Computed values

Formula  Space group  Case  Functional  ΔE$_{sub}$ [eV]
Pd$_3$In$_2$S$_2$  R$\bar{3}$m  S-site O (OS), 1-in-8 replacement  r²SCAN+rVV10  0.1